## La5Ag4Al in P4/mmm, (110) surface, 10.6 Å film
HSE results
vacuum work function: 2.84 eV

## tetragonal HfPt₂ScSr(100) slab in I4̄m2, film 4.5 angstroms in thickness
rev-vdW-DF2 results
vacuum work function: 3.04 eV

## rhombohedral Ta₅W₂(0001) slab in R3̄m, film 19.5 angstroms in thickness
r²SCAN results
vacuum work function: 3.68 eV

## SrCaZn2Si2 in P-3m1, (11-20) surface, 6.3 Å film
BEEF-vdW results
vacuum work function: 4.02 eV

## tetragonal Ni₅Ru₄V₄(101) slab in I4/m, film 10.4 angstroms in thickness
r²SCAN results
vacuum work function: 4.27 eV

## PtPdCu2, (110) film, about 8 Å thick, with Mg for the outermost Cu
HSEsol results
vacuum work function: 4.22 eV

## tetragonal GaSeZr(100) slab in P4/nmm, film 9.1 angstroms in thickness
HSE results
vacuum work function: 4.17 eV

## monoclinic C₅Ti₃V₂(010) slab in C2/m, film 4.2 angstroms in thickness
r²SCAN+rVV10 results
vacuum work function: 3.79 eV